{"formula": "rutile TiO₂ with 2 Ti replaced by Y and 1 oxygen vacancy in a supercell of 8 formula units", "case": "lowest arrangement found, (110) film clamped to the lattice of RuO2, space group Cm", "xc": "DFT (LDA)", "remark": "not checked against measurements; the rutile cell may be better seen as another phase, as it has trigonal-prismatic sites; the rutile cell is partly reconstructed; for one orientation of the dopants; the film keeps a shear from its dopants' order", "in-plane strain εa imposed through the basal lattice constant (tensile > 0) [%]": -5.65, "c-parameter misfit strain imposed on the film plane (+ tensile, − compressive) [%]": -0.73}
{"formula": "fluorine-terminated m-ZrO₂(1̄11) with a F surface density of 18.0 nm⁻²", "case": "reaction Zr(HCOO)2* + F* + HCOOH(g) → Zr(HCOO)3* + HF(g) at a top Zr atom (originally bonded to 6 F; already out on the surface, 6.4 Å from its lattice site), in a rebuilt form of the surface, 1.33 nm² cell", "xc": "r2SCAN+rVV10", "remark": "not checked against measurements; includes a rearrangement of the surface; the surface has many rebuilt forms, and lower ones may exist; the surface is metastable, as it has a lower form", "reaction energy of the ligand's uptake [eV]": 0.03}
{"formula": "the aqueous equilibrium [Sb(OH)6]⁻ + C2H2O4 ⇌ [Sb(C2O4)(OH)4]⁻ + 2 H2O", "case": "ligand, in any protonation state: oxalate", "xc": "ωB97M-V/SMD//B3LYP-D4 with 12 explicit outer waters", "remark": "not checked against measurements, and ωB97M-V/SMD's mean absolute error on binding constants is 2.5 log units", "log_10 K (25 °C)": 7.5, "standard free energy of reaction (ΔG°_r, 25 °C) [kJ mol⁻¹]": -42.9}
{"formula": "Zr(NMe2)4 adsorbed on bare GaAs(110)", "case": "coverage 0.74 per nm², intact", "xc": "r2SCAN+rVV10", "deformation energy of the surface [eV]": 0.84, "adsorbate deformation energy [eV]": 1.26, "adsorbate-slab interaction energy, excluding deformation energies [eV]": -4.28, "E_ads,nl (nonlocal dispersion part of the adsorption energy) [eV]": -0.88}
{"formula": "a free-standing (111) film of 4 cation layers cut from brookite (Pbca) TiO2", "case": "indexed on a 9.2 × 5.4 × 5.1 Å cell, with 4 HF taken up on each face per 74 Å² cell", "xc": "r2SCAN+rVV10", "remark": "not checked against measurements", "average bond length of 3-fold coordinated surface O [Å]": 1.95, "average q_Bader of surface O bound to 3 cations [e]": -1.17, "average M–OH bond length for surface OH coordinated to 2 cations [Å]": 1.99, "mean net Bader charge of OH bridging 2 cations at the surface [e]": -0.58, "mean surface M–(μ_1-H₂O) distance [Å]": 2.10, "⟨q_Bader⟩ of μ_1-H₂O at the surface [e]": 0.06}
{"formula": "gaseous MoMe6", "case": "name: hexamethylmolybdenum", "xc": "G0W0@ωB97X-D3(BJ)//ωB97X-D3(BJ)", "remark": "not checked against measurements", "BE of occupied level 7 (levels counted from the highest, degeneracies grouped) [eV]": 13.9, "BE of occupied level 8 (levels counted from the highest, degeneracies grouped) [eV]": 14.6, "BE of occupied level 9 (levels counted from the highest, degeneracies grouped) [eV]": 15.3, "BE of occupied level 10 (levels counted from the highest, degeneracies grouped) [eV]": 20.9, "BE of occupied level 11 (levels counted from the highest, degeneracies grouped) [eV]": 21.6, "BE of occupied level 12 (levels counted from the highest, degeneracies grouped) [eV]": 22.4}
{"formula": "C_Si defect near the SiO₂/4H-SiC interface, polar-face model 3", "case": "1.6 Å into the 4H-SiC from interface 2, the C face, (000-1), of 4H-SiC against SiO2, at a site bonded to 4 C", "xc": "HISS", "remark": "one site in one model; one charge is only metastable; the same calculation in HSE06 missed its lab check", "0/-1 trap level above the valence band edge of 4H-SiC [eV]": 4.24}
{"formula": "β-Si₃N₄(0001), bare and reconstructed", "case": "one impact of a neutral 50 eV Ar atom, incident at 30° from the normal, on a line that passes 0.99 Å from N 1.7 Å below the top and 1.98 Å from Si 1.9 Å below the top, slab at 0 K, depths below the host's highest atom, negative above it", "xc": "r2SCAN molecular dynamics", "remark": "one trajectory, not a mean", "change in potential energy ΔU at t = 29.4 fs [eV]": 20.15, "change in potential energy ΔU at t = 30.5 fs [eV]": 21.69, "change in potential energy ΔU at t = 63.5 fs [eV]": 30.85, "change in potential energy ΔU at t = 130.8 fs [eV]": 24.75, "change in potential energy ΔU at t = 176.8 fs [eV]": 19.40, "change in potential energy ΔU at t = 215.7 fs [eV]": 19.27}
{"formula": "α-quartz SiO₂", "case": "defect pair of Al incorporated on the Si sublattice and a Li interstitial, charge -1, spin 1/2, about C1 symmetry, nucleus: Al with 4 O at 1.70 to 1.76 Å and 1 Li at 2.56 Å, part of the defect, 5.06 Å from the atom with the most spin", "xc": "hybrid DFT (HSE06)", "remark": "this charge is never the stable one; the isotropic part lacks core polarization", "principal ²⁷Al hyperfine coupling of smallest magnitude [MHz]": 0.02, "intermediate-magnitude principal value of the ²⁷Al hyperfine tensor [MHz]": 0.05, "largest-magnitude principal value of the ²⁷Al hyperfine tensor [MHz]": 0.54}
{"formula": "cubic PtAl₂ intermetallic", "sg": "Fm3̄m, no. 225", "case": "Li incorporated on the Al sublattice, rich limits set by the pure elements or spontaneous vacancies, ignoring other compounds", "xc": "RPBE on r2SCAN geometries", "remark": "not checked against measurements", "dissolution energy of Li from bulk Li (Pt-rich) [eV]": -0.60, "dissolution energy of Li from bulk Li (Al-rich) [eV]": 0.72}
{"formula": "amorphous In-Zn-O with In:Zn = 2:1", "case": "O vacancy with one H 2.6 Å away (charge 0; as H on metal; the missing O was bonded to 3 In and 1 Zn; the metals nearest to the vacant site are In at 1.8 Å, Zn at 1.9 Å, In at 2.2 Å, In at 2.7 Å and In at 3.4 Å)", "xc": "DFT (r2SCAN)", "remark": "not checked against measurements; a learned potential made the glass; the structure isn't a minimum in HSE06; it may ionize in a larger cell; this form is never the stable one in HSE06", "standard deviation σ of the entire In, Ga and H hyperfine pattern in ESR [mT]": 179.9, "overall ESR hyperfine broadening from In, Ga and H nuclei (standard deviation σ, single dominant nucleus excluded) [mT]": 21.5, "spin participation ratio (as a fraction of a cell of about 170 atoms)": 0.062}
{"formula": "orthorhombic molybdenum carbide Mo₂C", "sg": "Pbcn, no. 60", "case": "nitrogen trapped by the molybdenum vacancy, N next to 5 Mo, host C displaced off the lattice sites, including the vacancy's formation, N taken from NH3 with release of H2, removed Mo referred to the pure element", "xc": "DFT (r2SCAN)", "remark": "not checked against measurements", "solution energy without ZPE correction [eV]": 3.12, "solution energy E_sol including zero-point energy [eV]": 2.70}
{"formula": "adsorbate-free Ru (0001) facet", "case": "C atom (bonded to H, 2 C and Ni; one of 4 alike) of intact adsorbed NiCp2, coverage 0.99 per nm²", "xc": "PBEsol ΔSCF on r2SCAN+rVV10 geometries", "remark": "not checked against measurements; partly dissociated, with a bond stretched by over 18%", "C 1s BE shift from C with 4 bonded H neighbors in CH₄ vapor (WF of the adsorbate-free surface added) [eV]": -1.37}
{"formula": "tetragonal ZrSiO₄", "sg": "I4₁/amd, no. 141", "case": "defect pair of F incorporated on the O sublattice and P incorporated on the Si sublattice, charge -1, spin 1/2, about C1 symmetry, nucleus: P with 3 O at 1.62 to 1.65 Å, part of the defect, 3.06 Å from the atom with the most spin", "xc": "DD-PBE0 on HSE06 geometries", "remark": "this charge is never the stable one; the isotropic part lacks core polarization", "isotropic hfcc a(³¹P) [MHz]": 269, "³¹P anisotropic hyperfine coupling constant b (A∥ = a + 2b) [MHz]": 11.3}
{"formula": "amorphous In-Zn-O with In:Zn = 1:1", "case": "Zn atom (bonded to 4 O; 3.71 Å from the defect) at an O vacancy holding one H (charge -1; as H on metal; the missing O was bonded to 1 In and 2 Zn; nearest metals Zn at 1.8 Å, In at 2.4 Å, Zn at 2.4 Å, In at 3.4 Å and Zn at 3.7 Å)", "xc": "DFT (r2SCAN)", "remark": "such values missed their lab check; a learned potential made the glass; it may ionize in a larger cell; metals trap two of the electrons, and in HSE06 such forms are almost never as stable as charge +1", "⁶⁷Zn quadrupolar coupling constant C_Q [MHz]": 16.4, "EFG asymmetry parameter η": 0.39}
{"formula": "monoclinic HfO₂", "sg": "P2₁/c, no. 14", "case": "defect pair of W incorporated on the Hf sublattice and a H interstitial, charge +1, spin 1, about C1 symmetry, nucleus: Hf with 7 O at 2.03 to 2.27 Å, 3.45 Å from the atom with the most spin", "xc": "hybrid DFT (HSE06)", "remark": "hardly checked against measurements for such a metal; the isotropic part lacks core polarization", "hafnium-177 hyperfine interaction tensor eigenvalue closest to zero [MHz]": 5.15, "¹⁷⁷Hf principal hyperfine coupling constant (middle by magnitude) [MHz]": 5.57, "¹⁷⁷Hf HFC principal value Aii (greatest in magnitude) [MHz]": 6.13}
{"formula": "In–As bond cleavage in In(OH)₂(H₂O)-AsH₂ (a cluster model of InAs) by HF in aqueous solution", "case": "4 further explicit waters, etchant at 1 mol/L, a path on which the metal first binds the new group", "xc": "ωB97M-V/SMD//B3LYP-D4", "remark": "this method missed its lab check; the metal has fewer neighbors than in many solids, so may react far more easily than its film; the metal may hold too few waters; ωB97M-V's barriers on metals are below measured ones", "ΔE‡_elec(gas) contribution to ΔG‡ (25 °C) [kJ mol⁻¹]": 141.4, "implicit solvation contribution to the free energy barrier at 25 °C [kJ mol⁻¹]": -28.0, "contribution of the zero-point energy change to the free energy of activation at 25 °C [kJ mol⁻¹]": -15.4, "thermal enthalpy part of the Gibbs energy barrier at 25 °C [kJ mol⁻¹]": -1.8, "−TΔS‡ at 25 °C [kJ mol⁻¹]": 4.2}
{"formula": "magnesium oxide MgO", "case": "defect pair of Li incorporated on the Mg sublattice and Sc incorporated on the Mg sublattice, charge +1, spin 1/2, about Cs symmetry", "xc": "DD-PBE0 on HSE06 geometries", "remark": "HSE06, which gave the structure, may spread the hole too far", "summed spin population Σρ(Li) [electrons]": 0.00, "summed spin population Σρ(Mg) [electrons]": -0.02, "summed spin population Σρ(O) [electrons]": 1.02, "summed spin population Σρ(Sc) [electrons]": 0.00}
{"formula": "ZrF₄(100) in the β phase", "case": "ligand transfer F* + CH3OH → OCH3* + HF, which hands OCH3 to a top Zr atom (originally bonded to 6 F), 1.54 nm² cell", "xc": "rev-vdW-DF2//r2SCAN+rVV10", "remark": "r2SCAN+rVV10 missed its lab check on barriers; the saddle may be that of another motion", "reaction barrier with respect to the adsorbed reactant [eV]": 1.16, "energy of the transition state relative to the isolated reactants [eV]": -0.16, "energy barrier of the back reaction from the adsorbed products [eV]": 0.13, "overall barrier height with desorption, max(Ej − Ei) for state j after state i [eV]": 1.24}
{"formula": "(110) face of silicon with every top atom singly terminated by hydrogen and a subsequent HCl loading of 1.6 nm⁻²", "case": "recoil ejection of H from the surface, kick along the outward normal to the H atom, which has 1 H-Si bond to the surface and lies 1.12 Å below the highest atom, 1.25 nm² cell at 0 K, one trajectory after a recoil of 4.086 eV", "xc": "r2SCAN molecular dynamics", "local magnetic moment in the atomic spheres of the H at 1.95 fs [μB]": 0.00, "local magnetic moment in the atomic spheres of the H at 4.07 fs [μB]": 0.00, "local magnetic moment in the atomic spheres of the H at 6.24 fs [μB]": 0.00, "local magnetic moment in the atomic spheres of the H at 10.89 fs [μB]": 0.32, "local magnetic moment in the atomic spheres of the H at 17.52 fs [μB]": 0.36, "local magnetic moment in the atomic spheres of the H at 27.1 fs [μB]": 0.38}
{"formula": "Si–C bond cleavage in the SiC or SiCO cluster model SiF₃-CH₂SiH₃ by NH₂O⁻ in aqueous solution", "case": "3 further explicit waters, etchant at 1 mol/L, associative path", "xc": "PBE0-D3(BJ)/SMD//B3LYP-D4", "remark": "this method missed its lab check; the change with temperature is unreliable", "common logarithm of the transition-state theory (TST) rate per bond per second in 1 molar etchant at 80 °C": -7.6}
{"formula": "zinc oxide ZnO", "case": "C incorporated on the O sublattice, net spin 2 μB at charge 0 and 1 μB at charge -1", "xc": "DD-r2SCAN", "remark": "such values missed their lab check", "Franck–Condon shift dFC in charge state 0, from the geometry of charge state -1 [eV]": 0.78, "Huang–Rhys factor S for relaxation in charge state 0 from the geometry of charge state -1": 26, "ħΩ (charge 0, 0/-1 configuration coordinate) [meV]": 24, "Franck–Condon shift dFC in charge state -1, from the geometry of charge state 0 [eV]": 0.77, "Huang–Rhys factor S for relaxation in charge state -1 from the geometry of charge state 0": 26, "ħΩ (charge -1, 0/-1 configuration coordinate) [meV]": 25}
{"formula": "an extra Ni atom in amorphous La2O3", "case": "charge +3, mean over cells' lowest sites", "xc": "DFT (r2SCAN)", "remark": "a learned potential made the glass", "net atomic charge of Ni from Bader analysis [e]": 1.30, "N↑ − N↓ [μB]": 2.3}
{"formula": "Mo", "sg": "Im-3m", "case": "W-F pair (W on Mo's site and F off-centre on a vacant Mo site), 108-site supercell, 4.29 Å apart, on lattice sites 5.23 Å apart, sharing 1 host neighbour, F beside 5 Mo", "xc": "RPBE on rescaled r2SCAN geometries", "remark": "the same calculation in r2SCAN missed its lab check on indium's pairs in Cu and Ag; may include binding to the vacancy beside F", "E_bind (> 0 attractive, < 0 repulsive) [eV]": 0.001}
{"formula": "amorphous In-Zn-O with In:Zn = 5:1", "case": "Zn atom (bonded to 4 O at 1.91 to 2.01 Å), defect-free, quenched sample 6", "xc": "HSE06 on r2SCAN geometries", "remark": "such values missed their lab check; a learned potential made the glass", "⁶⁷Zn quadrupolar coupling constant C_Q [MHz]": 19.0}
{"formula": "missing arsenic atom with 2 added hydrogen atoms near the interface of Al₂O₃ with the cation-terminated In₀.₅Ga₀.₅As(001) substrate", "case": "2.0 Å into the In0.5Ga0.5As from interface 1, the upper cation-terminated (001) face of In0.5Ga0.5As against Al2O3", "xc": "hybrid DFT (HSE06)", "remark": "one site in one model; the passivant doesn't stay bonded at the defect; includes a wider rearrangement of the stack; its depth differs with its charge; this method missed its lab check", "energy of the +3/+1 transition level relative to the valence-band edge of In₀.₅Ga₀.₅As [eV]": 0.16}
{"formula": "reaction Ni(CH2CHCH2)(Cp)* → Ni(CH2CHCH2)* + (Cp)* on Ni/Si-terminated NiSi(111) precovered with 3.5 CH3 per nm²", "case": "1.16 nm² cell", "xc": "harmonic transition-state theory on RPBE//rev-vdW-DF2", "remark": "the barrier may be far too high, as the path may not begin at the reactant's lowest pose; the layer rearranges into a higher form than its reference, and a lower one may exist; may be too fast, as any rise to the separated fragments isn't counted", "decadic logarithm of the reactive sticking coefficient at 300 °C in the absence of blocking by the layer": -21.2}
{"formula": "amorphous In-Ga-O with In:Ga = 1:2", "case": "Ga atom (bonded to 4 O; 3.12 Å from the defect) at interstitial H (charge -1; as a hydroxyl; nearest metals Ga at 2.4 Å, In at 2.7 Å, Ga at 2.8 Å, Ga at 3.1 Å and Ga at 3.2 Å)", "xc": "HSE06 on r2SCAN geometries", "remark": "such values missed their lab check; a learned potential made the glass; metals trap two of the electrons, and in HSE06 such forms are almost never as stable as charge +1; includes a lasting rearrangement of the glass", "C_Q (e²qQ/h) of ⁷¹Ga [MHz]": -29.8}
{"formula": "Ni(tmeda)Cl₂* + AlCl₃* → Ni(tmeda)Cl* + AlCl₄* on the Al-terminated NiAl(100) surface", "case": "tmeda: tetramethylethylenediamine", "xc": "rev-vdW-DF2", "remark": "this method missed its lab check", "reaction barrier referenced to the separately adsorbed reactants [eV]": 0.24}
{"formula": "gas-phase ligand exchange TiCpCl3 + AlCl3 → TiCl4 + AlCpCl2", "xc": "ωB97X-D3(BJ)", "Ti-Cl distance (new bond, first product) [Å]": 2.16, "Mayer bond order of the new Ti-Cl bond in the first product": 1.20, "Hirshfeld partial charge on the Ti atom of the first product [e]": 0.42, "Al-C bond length in the second product (bond formed by the reaction) [Å]": 2.19, "Mayer bond order of the second product's new aluminum–carbon bond": 2.18, "Hirshfeld charge at the Al center of the second product [e]": 0.46}
{"formula": "the first transition state in the aqueous cleavage of the Si-O bond of Si(CH3)2-O in the ring Si(CH3)2O(SiH2O)3 (a cluster model of a low-k organosilicate) by HF", "case": "3 further explicit waters, etchant at 1 mol/L, associative path; at this point: Si-F forms and 2 H transfers", "xc": "B3LYP-D4/C-PCM", "Si–O_LG distance (LG: leaving group) [Å]": 1.716, "abs(ν_imag) [cm⁻¹]": 579, "interatomic distance r(Si-F) for the developing bond [Å]": 1.978, "attack angle relative to the bond to the leaving group [degrees]": 83}
{"formula": "gaseous TaOCl2", "case": "name: dichlorooxotantalum", "xc": "G0W0@ωB97X-D3(BJ)//ωB97X-D3(BJ)", "remark": "not checked against measurements", "BE of occupied level 1 (levels counted from the highest, degeneracies grouped) [eV]": 9.2, "BE of occupied level 2 (levels counted from the highest, degeneracies grouped) [eV]": 12.1, "BE of occupied level 3 (levels counted from the highest, degeneracies grouped) [eV]": 12.4, "BE of occupied level 4 (levels counted from the highest, degeneracies grouped) [eV]": 12.7, "BE of occupied level 5 (levels counted from the highest, degeneracies grouped) [eV]": 13.0, "BE of occupied level 6 (levels counted from the highest, degeneracies grouped) [eV]": 13.1}